Relaxed structures from a DFT study of these cases:
- a 2-atom Mn cluster on bare C54-TiSi2(001)
- a single Mn adatom on bare C54-TiSi2(001)
- a 3-atom Mn cluster on bare C54-TiSi2(001)
- a 4-atom Mn cluster on bare C54-TiSi2(001)
- a 5-atom Mn cluster on bare C54-TiSi2(001)
- a 6-atom Mn cluster on bare C54-TiSi2(001)

They can include metastable forms and reference structures, such as a clean host or a free molecule. Learned potentials proposed many of the starting structures, and made any amorphous part.

A slab (Mn2Si64Ti32, net moment 4.7 μB), relaxed in PBEsol with the first 48 atoms held:
98
Lattice="12.5473 0 0 -1.763 12.492 0 0 0 25" pbc="T T F"
Si 4.962 0.254 2
Ti 2.242 0.781 2
Si 12.07 1.307 2
Si 9.447 1.816 2
Ti 6.727 2.342 2
Si 4.008 2.869 2
Si 1.384 3.377 2
Ti 11.212 3.904 2
Si 8.493 4.43 2
Si 5.869 4.938 2
Ti 3.15 5.465 2
Si 0.43 5.992 2
Si 10.354 6.5 2
Ti 7.634 7.027 2
Si 4.915 7.553 2
Si 2.292 8.062 2
Ti -0.428 8.588 2
Si 9.4 9.115 2
Si 6.776 9.623 2
Ti 4.057 10.15 2
Si 1.338 10.676 2
Si -1.286 11.184 2
Ti 8.542 11.711 2
Si 5.822 12.238 2
Ti 0 0 4.127
Si 9.828 0.527 4.127
Si 7.204 1.035 4.127
Ti 4.485 1.562 4.127
Si 1.765 2.088 4.127
Si 11.689 2.596 4.127
Ti 8.97 3.123 4.127
Si 6.25 3.65 4.127
Si 3.627 4.158 4.127
Ti 0.907 4.684 4.127
Si 10.735 5.211 4.127
Si 8.111 5.719 4.127
Ti 5.392 6.246 4.127
Si 2.673 6.773 4.127
Si 0.049 7.281 4.127
Ti 9.877 7.807 4.127
Si 7.158 8.334 4.127
Si 4.534 8.842 4.127
Ti 1.814 9.369 4.127
Si -0.905 9.896 4.127
Si 9.019 10.404 4.127
Ti 6.299 10.93 4.127
Si 3.58 11.457 4.127
Si 0.956 11.965 4.127
Ti 6.284 0.005 6.244
Si 8.07 2.046 6.246
Si 6.285 7.316 6.248
Ti 8.073 9.367 6.247
Si 3.551 0.559 6.276
Si 0.915 1.044 6.271
Ti 10.763 1.545 6.309
Si 5.421 2.56 6.277
Ti 2.691 3.132 6.28
Si -0.015 3.686 6.306
Si 9.877 4.162 6.252
Ti 7.183 4.678 6.325
Si 4.49 5.199 6.261
Si 1.849 5.683 6.262
Ti 11.647 6.242 6.273
Si 8.924 6.814 6.274
Ti 3.612 7.82 6.322
Si 0.883 8.354 6.266
Si 10.82 8.807 6.301
Si 5.36 9.932 6.276
Si 2.732 10.443 6.251
Ti 0.029 10.93 6.311
Si 9.879 11.419 6.26
Si 7.244 11.928 6.274
Ti 1.401 7.017 8.346
Si 11.293 0.098 8.364
Ti 8.582 0.734 8.386
Si 5.85 1.26 8.411
Si 3.216 1.846 8.407
Ti 0.432 2.359 8.393
Si 10.256 3.006 8.373
Si 7.713 3.173 8.359
Ti 5.036 3.891 8.377
Ti 9.291 5.452 8.357
Si 6.649 6.189 8.358
Si 4.11 6.323 8.393
Si 8.529 8.121 8.43
Ti 5.811 8.636 8.38
Si 3.095 9.312 8.366
Ti 10.382 10.119 8.408
Si 7.658 10.619 8.407
Si 4.979 11.244 8.406
Ti 2.258 11.764 8.395
Si -0.455 12.352 8.381
Si 2.331 4.321 8.523
Si -0.555 4.955 8.472
Si 11.047 7.455 8.459
Si 0.547 9.617 8.483
Mn 0.993 5.442 10.123
Mn 0.055 7.94 10.097

A slab (Mn3Si64Ti32, net moment 8.9 μB), relaxed in r2SCAN+rVV10 with the first 48 atoms held:
99
Lattice="12.5473 0 0 -1.763 12.492 0 0 0 25" pbc="T T F"
Si 4.962 0.254 2
Ti 2.242 0.781 2
Si 12.07 1.307 2
Si 9.447 1.816 2
Ti 6.727 2.342 2
Si 4.008 2.869 2
Si 1.384 3.377 2
Ti 11.212 3.904 2
Si 8.493 4.43 2
Si 5.869 4.938 2
Ti 3.15 5.465 2
Si 0.43 5.992 2
Si 10.354 6.5 2
Ti 7.634 7.027 2
Si 4.915 7.553 2
Si 2.292 8.062 2
Ti -0.428 8.588 2
Si 9.4 9.115 2
Si 6.776 9.623 2
Ti 4.057 10.15 2
Si 1.338 10.676 2
Si -1.286 11.184 2
Ti 8.542 11.711 2
Si 5.822 12.238 2
Ti 0 0 4.127
Si 9.828 0.527 4.127
Si 7.204 1.035 4.127
Ti 4.485 1.562 4.127
Si 1.765 2.088 4.127
Si 11.689 2.596 4.127
Ti 8.97 3.123 4.127
Si 6.25 3.65 4.127
Si 3.627 4.158 4.127
Ti 0.907 4.684 4.127
Si 10.735 5.211 4.127
Si 8.111 5.719 4.127
Ti 5.392 6.246 4.127
Si 2.673 6.773 4.127
Si 0.049 7.281 4.127
Ti 9.877 7.807 4.127
Si 7.158 8.334 4.127
Si 4.534 8.842 4.127
Ti 1.814 9.369 4.127
Si -0.905 9.896 4.127
Si 9.019 10.404 4.127
Ti 6.299 10.93 4.127
Si 3.58 11.457 4.127
Si 0.956 11.965 4.127
Ti 2.685 3.118 6.242
Ti -0.869 6.25 6.234
Si 3.526 0.574 6.28
Si 0.897 1.073 6.259
Ti 10.751 1.575 6.348
Si 8.011 2.136 6.269
Si 5.441 2.552 6.312
Si -0.047 3.692 6.296
Si 9.9 4.188 6.275
Ti 7.185 4.688 6.29
Si 4.482 5.155 6.267
Si 1.868 5.665 6.28
Si 8.938 6.817 6.279
Si 6.325 7.27 6.291
Ti 3.621 7.779 6.321
Si 0.922 8.281 6.252
Si 10.826 8.799 6.284
Ti 8.085 9.376 6.28
Si 5.368 9.933 6.33
Si 2.74 10.394 6.256
Ti 0.032 10.915 6.314
Si 9.85 11.469 6.293
Si 7.271 11.926 6.262
Ti 4.506 12.486 6.293
Ti 8.464 0.762 8.327
Si 3.1 1.879 8.439
Ti 0.375 2.369 8.429
Ti 4.987 3.836 8.431
Si 2.257 4.333 8.436
Si -0.431 5.048 8.429
Ti 9.448 5.567 8.413
Si 6.713 6.049 8.419
Si 4.165 6.3 8.383
Ti 1.471 6.963 8.391
Si 11.31 7.494 8.43
Si 8.62 8.098 8.427
Ti 5.813 8.583 8.41
Si 3.078 9.251 8.389
Si 0.568 9.382 8.378
Ti 10.492 10.155 8.378
Ti 2.098 11.682 8.359
Si -0.479 12.423 8.357
Si 11.367 0.121 8.508
Si 5.61 1.165 8.51
Si 10.332 3.12 8.474
Si 7.739 3.543 8.525
Si 4.781 11.171 8.521
Si 7.841 10.455 8.597
Mn 10.145 1.399 10.168
Mn 7.2 1.866 10.19
Mn 6.467 11.618 10.217

A slab (Mn3Si64Ti32, net moment 8.3 μB), relaxed in r2SCAN+rVV10 with the first 48 atoms held:
99
Lattice="12.5473 0 0 -1.763 12.492 0 0 0 25" pbc="T T F"
Si 4.962 0.254 2
Ti 2.242 0.781 2
Si 12.07 1.307 2
Si 9.447 1.816 2
Ti 6.727 2.342 2
Si 4.008 2.869 2
Si 1.384 3.377 2
Ti 11.212 3.904 2
Si 8.493 4.43 2
Si 5.869 4.938 2
Ti 3.15 5.465 2
Si 0.43 5.992 2
Si 10.354 6.5 2
Ti 7.634 7.027 2
Si 4.915 7.553 2
Si 2.292 8.062 2
Ti -0.428 8.588 2
Si 9.4 9.115 2
Si 6.776 9.623 2
Ti 4.057 10.15 2
Si 1.338 10.676 2
Si -1.286 11.184 2
Ti 8.542 11.711 2
Si 5.822 12.238 2
Ti 0 0 4.127
Si 9.828 0.527 4.127
Si 7.204 1.035 4.127
Ti 4.485 1.562 4.127
Si 1.765 2.088 4.127
Si 11.689 2.596 4.127
Ti 8.97 3.123 4.127
Si 6.25 3.65 4.127
Si 3.627 4.158 4.127
Ti 0.907 4.684 4.127
Si 10.735 5.211 4.127
Si 8.111 5.719 4.127
Ti 5.392 6.246 4.127
Si 2.673 6.773 4.127
Si 0.049 7.281 4.127
Ti 9.877 7.807 4.127
Si 7.158 8.334 4.127
Si 4.534 8.842 4.127
Ti 1.814 9.369 4.127
Si -0.905 9.896 4.127
Si 9.019 10.404 4.127
Ti 6.299 10.93 4.127
Si 3.58 11.457 4.127
Si 0.956 11.965 4.127
Ti 2.688 3.128 6.24
Ti 11.665 6.237 6.24
Ti 6.26 0.016 6.298
Si 3.553 0.564 6.336
Si 0.918 1.059 6.259
Ti 10.764 1.563 6.328
Si 8.045 2.069 6.297
Si 5.414 2.609 6.268
Si -0.044 3.687 6.285
Si 9.882 4.183 6.26
Ti 7.174 4.694 6.312
Si 4.451 5.229 6.262
Si 1.848 5.688 6.281
Si 8.935 6.8 6.277
Si 6.313 7.316 6.279
Ti 3.599 7.795 6.265
Si 0.897 8.288 6.263
Si 10.824 8.791 6.28
Ti 8.112 9.361 6.257
Si 5.378 9.879 6.279
Si 2.751 10.382 6.31
Ti 0.033 10.92 6.334
Si 9.88 11.443 6.262
Si 7.235 11.923 6.311
Si 11.319 0.083 8.401
Si 5.712 1.444 8.426
Ti 0.385 2.379 8.392
Si 10.212 3.04 8.376
Si 7.662 3.243 8.41
Ti 4.965 3.955 8.385
Si 2.244 4.351 8.415
Si -0.499 4.996 8.429
Ti 9.347 5.489 8.401
Si 6.656 6.141 8.385
Si 4.097 6.457 8.377
Ti 1.356 6.933 8.418
Si 11.223 7.456 8.436
Si 8.618 8.083 8.4
Si 3.04 9.015 8.413
Si 0.545 9.411 8.401
Ti 10.468 10.13 8.374
Si 7.823 10.6 8.435
Si 5.016 11.149 8.351
Si -0.436 12.446 8.379
Ti 8.542 0.729 8.467
Si 3.121 1.966 8.48
Ti 5.837 8.635 8.48
Ti 2.289 11.702 8.473
Mn 4.015 10.02 10.332
Mn 6.264 0.092 10.355
Mn 6.454 10.841 10.377

A slab (Mn3Si64Ti32, net moment 8.6 μB), relaxed in r2SCAN+rVV10 with the first 48 atoms held:
99
Lattice="12.5473 0 0 -1.763 12.492 0 0 0 25" pbc="T T F"
Si 4.962 0.254 2
Ti 2.242 0.781 2
Si 12.07 1.307 2
Si 9.447 1.816 2
Ti 6.727 2.342 2
Si 4.008 2.869 2
Si 1.384 3.377 2
Ti 11.212 3.904 2
Si 8.493 4.43 2
Si 5.869 4.938 2
Ti 3.15 5.465 2
Si 0.43 5.992 2
Si 10.354 6.5 2
Ti 7.634 7.027 2
Si 4.915 7.553 2
Si 2.292 8.062 2
Ti -0.428 8.588 2
Si 9.4 9.115 2
Si 6.776 9.623 2
Ti 4.057 10.15 2
Si 1.338 10.676 2
Si -1.286 11.184 2
Ti 8.542 11.711 2
Si 5.822 12.238 2
Ti 0 0 4.127
Si 9.828 0.527 4.127
Si 7.204 1.035 4.127
Ti 4.485 1.562 4.127
Si 1.765 2.088 4.127
Si 11.689 2.596 4.127
Ti 8.97 3.123 4.127
Si 6.25 3.65 4.127
Si 3.627 4.158 4.127
Ti 0.907 4.684 4.127
Si 10.735 5.211 4.127
Si 8.111 5.719 4.127
Ti 5.392 6.246 4.127
Si 2.673 6.773 4.127
Si 0.049 7.281 4.127
Ti 9.877 7.807 4.127
Si 7.158 8.334 4.127
Si 4.534 8.842 4.127
Ti 1.814 9.369 4.127
Si -0.905 9.896 4.127
Si 9.019 10.404 4.127
Ti 6.299 10.93 4.127
Si 3.58 11.457 4.127
Si 0.956 11.965 4.127
Ti 2.684 3.118 6.239
Ti -0.866 6.25 6.233
Si 0.926 8.277 6.248
Si 3.527 0.579 6.277
Si 0.894 1.079 6.253
Ti 10.749 1.578 6.346
Si 8.007 2.138 6.265
Si 5.447 2.55 6.307
Si -0.051 3.697 6.295
Si 9.899 4.19 6.274
Ti 7.186 4.688 6.29
Si 4.483 5.15 6.261
Si 1.874 5.659 6.277
Si 8.936 6.819 6.277
Si 6.329 7.267 6.289
Ti 3.622 7.776 6.329
Si 10.826 8.796 6.284
Ti 8.082 9.375 6.277
Si 5.37 9.936 6.333
Si 2.74 10.395 6.252
Ti 0.032 10.913 6.321
Si 9.846 11.474 6.294
Si 7.273 11.923 6.257
Ti 4.505 12.484 6.291
Ti 8.454 0.764 8.321
Ti 2.092 11.686 8.349
Si -0.485 12.442 8.347
Si 3.105 1.888 8.44
Ti 0.376 2.372 8.429
Ti 5.001 3.832 8.431
Si 2.262 4.322 8.438
Si -0.428 5.053 8.428
Ti 9.445 5.571 8.416
Si 6.712 6.05 8.415
Si 4.175 6.278 8.375
Ti 1.474 6.951 8.389
Si 11.301 7.49 8.433
Si 8.64 8.108 8.421
Ti 5.819 8.58 8.403
Si 3.078 9.269 8.385
Si 0.572 9.358 8.375
Ti 10.497 10.158 8.373
Si 11.366 0.125 8.509
Si 5.601 1.163 8.511
Si 10.352 3.143 8.473
Si 7.75 3.532 8.521
Si 4.779 11.177 8.538
Si 7.845 10.453 8.592
Mn 10.125 1.411 10.142
Mn 7.201 1.858 10.182
Mn 6.482 11.636 10.213

A slab (Mn3Si64Ti32, net moment 5.6 μB), relaxed in r2SCAN+rVV10 with the first 48 atoms held:
99
Lattice="12.5473 0 0 -1.763 12.492 0 0 0 25" pbc="T T F"
Si 4.962 0.254 2
Ti 2.242 0.781 2
Si 12.07 1.307 2
Si 9.447 1.816 2
Ti 6.727 2.342 2
Si 4.008 2.869 2
Si 1.384 3.377 2
Ti 11.212 3.904 2
Si 8.493 4.43 2
Si 5.869 4.938 2
Ti 3.15 5.465 2
Si 0.43 5.992 2
Si 10.354 6.5 2
Ti 7.634 7.027 2
Si 4.915 7.553 2
Si 2.292 8.062 2
Ti -0.428 8.588 2
Si 9.4 9.115 2
Si 6.776 9.623 2
Ti 4.057 10.15 2
Si 1.338 10.676 2
Si -1.286 11.184 2
Ti 8.542 11.711 2
Si 5.822 12.238 2
Ti 0 0 4.127
Si 9.828 0.527 4.127
Si 7.204 1.035 4.127
Ti 4.485 1.562 4.127
Si 1.765 2.088 4.127
Si 11.689 2.596 4.127
Ti 8.97 3.123 4.127
Si 6.25 3.65 4.127
Si 3.627 4.158 4.127
Ti 0.907 4.684 4.127
Si 10.735 5.211 4.127
Si 8.111 5.719 4.127
Ti 5.392 6.246 4.127
Si 2.673 6.773 4.127
Si 0.049 7.281 4.127
Ti 9.877 7.807 4.127
Si 7.158 8.334 4.127
Si 4.534 8.842 4.127
Ti 1.814 9.369 4.127
Si -0.905 9.896 4.127
Si 9.019 10.404 4.127
Ti 6.299 10.93 4.127
Si 3.58 11.457 4.127
Si 0.956 11.965 4.127
Ti 10.769 1.552 6.238
Si 8.037 2.069 6.244
Ti 2.701 3.126 6.223
Si 4.476 5.182 6.238
Si 10.769 8.924 6.213
Si 7.228 11.941 6.245
Ti 6.26 0.014 6.261
Si 3.515 0.569 6.27
Si 0.945 1.033 6.275
Si 5.411 2.598 6.251
Si -0.051 3.672 6.299
Si 9.947 4.116 6.302
Ti 7.191 4.651 6.296
Si 1.843 5.687 6.3
Si 8.896 6.699 6.254
Si 6.349 7.263 6.304
Ti 3.598 7.827 6.326
Si 0.94 8.328 6.261
Si 5.37 9.909 6.268
Si 2.72 10.457 6.278
Ti 0.011 10.931 6.335
Si 9.838 11.49 6.304
Ti -0.887 6.279 6.374
Ti 8.1 9.318 6.391
Mn -0.504 8.427 8.048
Si 9.762 7.748 8.231
Si 5.805 1.429 8.343
Si 4.2 6.303 8.333
Si 11.13 0.31 8.418
Ti 8.424 0.723 8.363
Si 3.144 1.893 8.388
Ti 0.428 2.329 8.41
Si 7.641 3.165 8.37
Ti 5.005 3.902 8.396
Si 6.704 6.117 8.432
Ti 1.58 7.137 8.423
Ti 5.695 8.565 8.41
Si 3.075 9.415 8.436
Si 7.551 10.86 8.41
Si 4.964 11.11 8.362
Ti 2.367 11.885 8.423
Si 10.22 2.669 8.465
Si 2.42 4.299 8.479
Si 0.079 4.914 8.519
Ti 9.288 5.25 8.474
Ti 10.33 10.263 8.474
Si -0.411 12.337 8.453
Si 0.601 10.157 8.934
Si 8.06 8.845 9.375
Mn 11.442 6.682 9.629
Mn 11.085 4.087 10.249

A slab (Mn3Si64Ti32, net moment 8.6 μB), relaxed in RPBE with the first 48 atoms held:
99
Lattice="12.5473 0 0 -1.763 12.492 0 0 0 25" pbc="T T F"
Si 4.962 0.254 2
Ti 2.242 0.781 2
Si 12.07 1.307 2
Si 9.447 1.816 2
Ti 6.727 2.342 2
Si 4.008 2.869 2
Si 1.384 3.377 2
Ti 11.212 3.904 2
Si 8.493 4.43 2
Si 5.869 4.938 2
Ti 3.15 5.465 2
Si 0.43 5.992 2
Si 10.354 6.5 2
Ti 7.634 7.027 2
Si 4.915 7.553 2
Si 2.292 8.062 2
Ti -0.428 8.588 2
Si 9.4 9.115 2
Si 6.776 9.623 2
Ti 4.057 10.15 2
Si 1.338 10.676 2
Si -1.286 11.184 2
Ti 8.542 11.711 2
Si 5.822 12.238 2
Ti 0 0 4.127
Si 9.828 0.527 4.127
Si 7.204 1.035 4.127
Ti 4.485 1.562 4.127
Si 1.765 2.088 4.127
Si 11.689 2.596 4.127
Ti 8.97 3.123 4.127
Si 6.25 3.65 4.127
Si 3.627 4.158 4.127
Ti 0.907 4.684 4.127
Si 10.735 5.211 4.127
Si 8.111 5.719 4.127
Ti 5.392 6.246 4.127
Si 2.673 6.773 4.127
Si 0.049 7.281 4.127
Ti 9.877 7.807 4.127
Si 7.158 8.334 4.127
Si 4.534 8.842 4.127
Ti 1.814 9.369 4.127
Si -0.905 9.896 4.127
Si 9.019 10.404 4.127
Ti 6.299 10.93 4.127
Si 3.58 11.457 4.127
Si 0.956 11.965 4.127
Si 3.53 0.568 6.316
Si 0.907 1.063 6.295
Si 8.012 2.131 6.298
Ti 2.685 3.119 6.279
Si -0.048 3.687 6.327
Si 9.901 4.177 6.32
Ti 7.185 4.684 6.321
Si 4.47 5.172 6.306
Si 1.867 5.674 6.316
Ti -0.87 6.251 6.275
Si 8.933 6.813 6.319
Si 6.329 7.265 6.334
Ti 3.616 7.784 6.338
Si 0.91 8.294 6.291
Si 10.823 8.807 6.319
Ti 8.083 9.377 6.314
Si 2.747 10.392 6.295
Ti 0.031 10.919 6.341
Si 9.845 11.478 6.336
Si 7.268 11.928 6.29
Ti 4.503 12.484 6.331
Ti 10.751 1.574 6.376
Si 5.445 2.558 6.355
Si 5.372 9.929 6.37
Ti 8.468 0.758 8.395
Si 4.149 6.348 8.446
Si 0.562 9.415 8.443
Ti 2.129 11.688 8.446
Si -0.483 12.398 8.419
Si 3.12 1.864 8.495
Ti 0.403 2.371 8.5
Ti 4.964 3.853 8.508
Si 2.251 4.353 8.492
Si -0.424 5.017 8.486
Ti 9.438 5.557 8.494
Si 6.712 6.017 8.497
Ti 1.448 6.969 8.473
Si 11.278 7.514 8.492
Si 8.62 8.112 8.496
Ti 5.823 8.58 8.493
Si 3.101 9.231 8.453
Ti 10.466 10.157 8.459
Si 11.341 0.149 8.599
Si 5.647 1.195 8.592
Si 10.34 3.092 8.559
Si 7.707 3.535 8.601
Si 7.8 10.491 8.641
Si 4.83 11.174 8.6
Mn 10.066 1.387 10.242
Mn 7.25 1.846 10.234
Mn 6.485 11.66 10.275

A slab (Mn3Si64Ti32, net moment 7.9 μB), relaxed in PBEsol with the first 48 atoms held:
99
Lattice="12.5473 0 0 -1.763 12.492 0 0 0 25" pbc="T T F"
Si 4.962 0.254 2
Ti 2.242 0.781 2
Si 12.07 1.307 2
Si 9.447 1.816 2
Ti 6.727 2.342 2
Si 4.008 2.869 2
Si 1.384 3.377 2
Ti 11.212 3.904 2
Si 8.493 4.43 2
Si 5.869 4.938 2
Ti 3.15 5.465 2
Si 0.43 5.992 2
Si 10.354 6.5 2
Ti 7.634 7.027 2
Si 4.915 7.553 2
Si 2.292 8.062 2
Ti -0.428 8.588 2
Si 9.4 9.115 2
Si 6.776 9.623 2
Ti 4.057 10.15 2
Si 1.338 10.676 2
Si -1.286 11.184 2
Ti 8.542 11.711 2
Si 5.822 12.238 2
Ti 0 0 4.127
Si 9.828 0.527 4.127
Si 7.204 1.035 4.127
Ti 4.485 1.562 4.127
Si 1.765 2.088 4.127
Si 11.689 2.596 4.127
Ti 8.97 3.123 4.127
Si 6.25 3.65 4.127
Si 3.627 4.158 4.127
Ti 0.907 4.684 4.127
Si 10.735 5.211 4.127
Si 8.111 5.719 4.127
Ti 5.392 6.246 4.127
Si 2.673 6.773 4.127
Si 0.049 7.281 4.127
Ti 9.877 7.807 4.127
Si 7.158 8.334 4.127
Si 4.534 8.842 4.127
Ti 1.814 9.369 4.127
Si -0.905 9.896 4.127
Si 9.019 10.404 4.127
Ti 6.299 10.93 4.127
Si 3.58 11.457 4.127
Si 0.956 11.965 4.127
Si 8.018 2.136 6.242
Ti 2.686 3.119 6.248
Ti -0.87 6.25 6.244
Si 0.921 8.292 6.246
Si 2.731 10.404 6.249
Si 7.266 11.919 6.239
Si 3.541 0.562 6.272
Si 0.897 1.065 6.254
Ti 10.756 1.572 6.335
Si 5.435 2.556 6.315
Si -0.038 3.681 6.282
Si 9.889 4.176 6.277
Ti 7.184 4.688 6.283
Si 4.486 5.165 6.26
Si 1.855 5.679 6.271
Si 8.943 6.808 6.276
Si 6.315 7.276 6.285
Ti 3.612 7.785 6.307
Si 10.809 8.816 6.271
Ti 8.085 9.373 6.271
Si 5.383 9.93 6.323
Ti 0.031 10.919 6.31
Si 9.856 11.477 6.293
Ti 4.497 12.484 6.284
Ti 8.458 0.761 8.287
Si -0.472 12.399 8.345
Si 3.146 1.841 8.406
Ti 0.411 2.362 8.409
Ti 4.965 3.86 8.42
Si 2.235 4.384 8.399
Si -0.414 4.989 8.399
Ti 9.436 5.543 8.404
Si 6.711 6.039 8.401
Si 4.142 6.336 8.359
Ti 1.427 6.978 8.382
Si 11.247 7.54 8.398
Si 8.611 8.1 8.41
Ti 5.83 8.586 8.404
Si 3.111 9.251 8.364
Si 0.56 9.422 8.355
Ti 10.444 10.153 8.374
Ti 2.158 11.695 8.363
Si 11.345 0.136 8.518
Si 5.683 1.212 8.507
Si 10.355 3.105 8.475
Si 7.708 3.494 8.486
Si 7.775 10.523 8.519
Si 4.863 11.181 8.513
Mn 10.023 1.376 10.034
Mn 7.319 1.812 10.068
Mn 6.518 11.726 10.099

A slab (Mn4Si64Ti32, net moment 13.3 μB), relaxed in r2SCAN+rVV10 with the first 48 atoms held:
100
Lattice="12.5473 0 0 -1.763 12.492 0 0 0 25" pbc="T T F"
Si 4.962 0.254 2
Ti 2.242 0.781 2
Si 12.07 1.307 2
Si 9.447 1.816 2
Ti 6.727 2.342 2
Si 4.008 2.869 2
Si 1.384 3.377 2
Ti 11.212 3.904 2
Si 8.493 4.43 2
Si 5.869 4.938 2
Ti 3.15 5.465 2
Si 0.43 5.992 2
Si 10.354 6.5 2
Ti 7.634 7.027 2
Si 4.915 7.553 2
Si 2.292 8.062 2
Ti -0.428 8.588 2
Si 9.4 9.115 2
Si 6.776 9.623 2
Ti 4.057 10.15 2
Si 1.338 10.676 2
Si -1.286 11.184 2
Ti 8.542 11.711 2
Si 5.822 12.238 2
Ti 0 0 4.127
Si 9.828 0.527 4.127
Si 7.204 1.035 4.127
Ti 4.485 1.562 4.127
Si 1.765 2.088 4.127
Si 11.689 2.596 4.127
Ti 8.97 3.123 4.127
Si 6.25 3.65 4.127
Si 3.627 4.158 4.127
Ti 0.907 4.684 4.127
Si 10.735 5.211 4.127
Si 8.111 5.719 4.127
Ti 5.392 6.246 4.127
Si 2.673 6.773 4.127
Si 0.049 7.281 4.127
Ti 9.877 7.807 4.127
Si 7.158 8.334 4.127
Si 4.534 8.842 4.127
Ti 1.814 9.369 4.127
Si -0.905 9.896 4.127
Si 9.019 10.404 4.127
Ti 6.299 10.93 4.127
Si 3.58 11.457 4.127
Si 0.956 11.965 4.127
Si 0.907 1.078 6.25
Ti 2.69 3.122 6.237
Ti -0.87 6.251 6.235
Si 3.533 0.571 6.277
Ti 10.757 1.577 6.338
Si 8.017 2.127 6.272
Si 5.445 2.552 6.304
Si -0.045 3.69 6.288
Si 9.911 4.175 6.283
Ti 7.187 4.685 6.285
Si 4.483 5.152 6.261
Si 1.864 5.669 6.279
Si 8.94 6.801 6.274
Si 6.325 7.267 6.289
Ti 3.62 7.778 6.324
Si 0.916 8.289 6.254
Si 10.82 8.81 6.284
Ti 8.087 9.373 6.292
Si 5.368 9.93 6.328
Si 2.735 10.397 6.252
Ti 0.033 10.921 6.319
Si 9.839 11.48 6.304
Si 7.268 11.926 6.272
Ti 4.506 12.484 6.293
Ti 8.461 0.758 8.343
Si 3.114 1.879 8.433
Ti 0.417 2.395 8.418
Ti 4.992 3.829 8.425
Si 2.281 4.358 8.42
Si -0.436 5.035 8.42
Ti 9.448 5.543 8.418
Si 6.702 6.042 8.414
Si 4.146 6.277 8.381
Ti 1.463 6.966 8.393
Si 11.299 7.49 8.44
Si 8.626 8.047 8.409
Ti 5.757 8.547 8.409
Si 3.065 9.258 8.385
Si 0.548 9.383 8.378
Ti 10.443 10.15 8.379
Ti 2.115 11.686 8.354
Si -0.447 12.449 8.366
Si 11.427 0.227 8.525
Si 5.616 1.171 8.495
Si 10.324 3.06 8.483
Si 7.73 3.538 8.508
Si 4.811 11.167 8.51
Si 7.684 10.425 8.591
Mn 7.162 1.907 10.182
Mn 10.033 1.384 10.295
Mn 6.387 11.683 10.33
Mn 9.038 11.307 10.419

A slab (Mn4Si64Ti32, net moment 3.2 μB), relaxed in r2SCAN+rVV10 with the first 48 atoms held:
100
Lattice="12.5473 0 0 -1.763 12.492 0 0 0 25" pbc="T T F"
Si 4.962 0.254 2
Ti 2.242 0.781 2
Si 12.07 1.307 2
Si 9.447 1.816 2
Ti 6.727 2.342 2
Si 4.008 2.869 2
Si 1.384 3.377 2
Ti 11.212 3.904 2
Si 8.493 4.43 2
Si 5.869 4.938 2
Ti 3.15 5.465 2
Si 0.43 5.992 2
Si 10.354 6.5 2
Ti 7.634 7.027 2
Si 4.915 7.553 2
Si 2.292 8.062 2
Ti -0.428 8.588 2
Si 9.4 9.115 2
Si 6.776 9.623 2
Ti 4.057 10.15 2
Si 1.338 10.676 2
Si -1.286 11.184 2
Ti 8.542 11.711 2
Si 5.822 12.238 2
Ti 0 0 4.127
Si 9.828 0.527 4.127
Si 7.204 1.035 4.127
Ti 4.485 1.562 4.127
Si 1.765 2.088 4.127
Si 11.689 2.596 4.127
Ti 8.97 3.123 4.127
Si 6.25 3.65 4.127
Si 3.627 4.158 4.127
Ti 0.907 4.684 4.127
Si 10.735 5.211 4.127
Si 8.111 5.719 4.127
Ti 5.392 6.246 4.127
Si 2.673 6.773 4.127
Si 0.049 7.281 4.127
Ti 9.877 7.807 4.127
Si 7.158 8.334 4.127
Si 4.534 8.842 4.127
Ti 1.814 9.369 4.127
Si -0.905 9.896 4.127
Si 9.019 10.404 4.127
Ti 6.299 10.93 4.127
Si 3.58 11.457 4.127
Si 0.956 11.965 4.127
Ti 2.7 3.133 6.237
Ti -0.871 6.242 6.236
Ti 6.247 0.007 6.254
Si 3.539 0.579 6.279
Si 0.917 1.088 6.256
Ti 10.765 1.578 6.26
Si 8.056 2.038 6.287
Si 5.432 2.562 6.273
Si -0.033 3.683 6.281
Si 9.911 4.145 6.265
Ti 7.193 4.667 6.317
Si 4.485 5.183 6.26
Si 1.859 5.681 6.282
Si 8.946 6.772 6.285
Si 6.314 7.297 6.29
Ti 3.6 7.804 6.33
Si 0.896 8.31 6.258
Si 10.807 8.809 6.33
Ti 8.101 9.353 6.293
Si 5.357 9.942 6.308
Si 2.711 10.42 6.255
Ti 0.017 10.944 6.334
Si 9.848 11.491 6.309
Si 7.225 11.964 6.306
Si 11.296 0.361 8.42
Si 5.75 1.282 8.391
Si 3.141 1.91 8.431
Ti 0.46 2.439 8.416
Si 10.267 2.92 8.368
Si 7.71 3.211 8.39
Ti 5.017 3.869 8.399
Si 2.314 4.374 8.424
Si -0.438 5.024 8.416
Ti 9.386 5.424 8.395
Si 6.687 6.127 8.406
Si 4.142 6.311 8.378
Ti 1.431 6.987 8.388
Ti 5.778 8.621 8.433
Si 3.031 9.293 8.383
Si 0.495 9.41 8.378
Ti 10.331 10.164 8.444
Si 7.595 10.631 8.397
Si 4.799 11.277 8.443
Ti 2.133 11.729 8.371
Si -0.497 12.466 8.384
Ti 8.538 0.712 8.506
Si 11.239 7.401 8.476
Si 8.628 7.983 8.456
Mn 8.705 11.686 10.296
Mn 6.111 10.858 10.372
Mn 8.086 9.186 10.515
Mn 7.474 11.291 12.444
